* W (space group Im-3m), W vacancy: LAK + defect scattering theory (remark: spin-orbit coupling would change it) Δρ0/c in the dilute limit 18.3 μΩ cm per at.%
* gas-phase reaction P(OEt)3 + NH3 → P(NH2)(OEt)2 + EtOH: CCSD(T)//PBE0-D3(BJ) (remark: not checked against measurements; the barrier from the reactants' complex may be much higher) one-step enthalpic barrier at 298 K, measured from the isolated reactants 211.4 kJ/mol
* polar orthorhombic Hf0.5Zr0.5O2 (space group 29) with cation-site Sc at 12.5% and compensating O vacancies on 3.12% of the O sublattice, (001) film, εxx = εyy = -2%, single SQS cell (Hf14Zr14Sc4O62): DFT-LDA (remark: not checked against measurements; the polar phase is strongly distorted) mean static k value at fixed strain 29.1, ε⊥ (static, normal to the film plane, fixed strain) 40.6, average ion-clamped dielectric constant ε∞ 5.27, κ along the long axis a (static, fixed strain) 20.8, clamped static relative permittivity along b 25.8, static relative permittivity εr along the polar c-axis at constant strain 40.6
* deprotonation of [NbOF3(H2O)2] to [NbOF3(OH)(H2O)]⁻ and H⁺ in aqueous solution: r²SCAN-D4/SMD//B3LYP-D4 with no outer waters and a literature proton hydration energy (remark: the same calculation in ωB97M-V/SMD missed its lab check; the method's mean absolute error on like measurements is 4.0 log units) acidity constant pK_a at 25 °C 0.3